| compound | symmetry | system | method | remark | result |
|---|---|---|---|---|---|
| gaseous SnH2(NCMe) | - | name: (acetonitrile)dihydridotin | binary-encounter-Bethe (BEB) theory on Hartree-Fock orbitals with an ωB97M-V threshold | not checked against measurements | peak total electron-impact ionisation cross-section 11.6 Å²; electron energy at the peak of the ionisation cross section 60 eV |
| InGaZnO4 (indium gallium zinc oxide) | P2/m | complex of a Ga vacancy defect and a W-for-In substitution, Ga and Zn ordered in rows, charge +2, spin 1, on the In site with 6 O at a mean 2.19 Å, about C1 symmetry, nucleus: Ga with 5 O at 1.86 to 2.17 Å, 4.01 Å from the atom with the most spin | r2SCAN on HSE06 geometries | - | ⁶⁹Ga quadrupolar coupling constant C_Q -12.1 MHz; Voronoi spin population of the atom -0.011 electrons |
| the (-212) twin boundary in monoclinic HfO2 | - | - | r²SCAN | not checked against measurements; may depend on the cell's size | W_sep referenced to bulk-cut surfaces after relaxation 1.90 J/m2 |
| hydroxylated (0001) surface of α-Al2O3 at a bridging OH coverage of 15.3 nm⁻² | - | band of the Al-O stretch of OH bonded to two Al and Hf (mixed with the motion of the slab's own bonds; Hf-O stretch of OH bonded to Hf; one mode per cell) at the reacting site after the step O-HfCl3* + H2O → O-HfCl2(OH)* + HCl (earlier: HfCl4 binds at O-H and loses Cl as HCl), in-plane cell area of 1.4 nm² | GGA-PBEsol | not checked against measurements; the product may have lower forms; less sure, as it couples to atoms that were held; rough, from few k-points | integrated IR absorption intensity per cell, summed over both in-plane polarisations 400 km/mol |
| Si | Fd-3m | Cu_i at the core of the undissociated 60° dislocation, Burgers vector 1/2⟨110⟩, line along ⟨110⟩, glide plane (111), core structure: glide set, with a 5/7 ring and its core atoms paired along the line, one defect per 15.4 Å of line | r²SCAN | this method missed its lab check | defect–dislocation binding energy at E_F = E_V + 0.21 eV, positive for attraction 0.50 eV; defect–dislocation binding energy at E_F = E_V + 0.34 eV, positive for attraction 0.50 eV |
| RuAl intermetallic | Pm-3m | compressed along the [111] axis, cell otherwise free to relax | r²SCAN | past the first instability in r2SCAN | bond distance r_Ru–Al (bond stretched most by the load, compressive strain 24%) 2.698 Å; bond distance r_Ru–Al (bond stretched most by the load, compressive strain 26%) 2.713 Å; bond distance r_Ru–Al (bond stretched most by the load, compressive strain 28%) 2.726 Å; bond distance r_Ru–Al (bond stretched most by the load, compressive strain 30%) 2.741 Å |
| O interstitial in amorphous Ga-Zn-O (Ga:Zn = 5:1) | - | charge 0, as a peroxide ion, with O bonded to Zn at 2.05 Å, Ga at 2.11 Å, Ga at 2.34 Å, and O bonded to Ga at 1.83 Å | r²SCAN | a learned potential made the glass | d(O–O) 1.465 Å; wavenumber of the highest harmonic normal mode of the defect in a frozen host 943 cm^-1; mean q_Bader of that O -0.71 e |
| tungstenite (WS2) | P63/mmc | complex of a W vacancy defect and a C-for-S substitution, 2H polytype, at the measured lattice, charge -2, atom: C with 2 S at 1.79 Å and 2 W at 2.13 to 2.25 Å, part of the defect | r2SCAN ΔSCF | such values missed their lab check | C 1s core-level binding energy shift relative to substitutional C on the S site in charge state -2 2.44 eV; C 1s initial-state CLS vs. C_S (q = -2) 2.08 eV; C 1s XPS shift due to final-state effects (referenced to carbon substituting for sulfur in the -2 charge state) 0.36 eV |